We ran DFT (PBEsol) on LaAgInGa2 (space group Imm2, #44) and found that its mean atomic volume is 21.6 A^3/atom. When CoRhAs2 (space group P-3m1, #164) is calculated with RPA@r2SCAN, the ΔE_f is -0.31 eV/atom.